First-principles data

Crystal; Space group; System; Method; Result
Mo₂Re₂SSe₇; P3m1; -; r2SCAN+D3(BJ); cell volume per atom 19.9 Å³/atom
NiFe; Fmmm; uniaxially strained by -2% along [100]; SevenNet-0 (machine-learned potential); "total energy per atom referenced to zero strain 1.789 meV per atom; longitudinal stress in uniaxial tension (+) or compression (−) -2.482 GPa"